In3GaAlSb5 (space group R3m) was studied in PET-OMat-S (machine-learned potential), where its formation energy equals -0.11 eV/atom. Within DFT (PBE), TaMo4 (space group No. 69) is found to have a density of states within about 0.2 eV of the Fermi level of 0.513 states/eV per atom.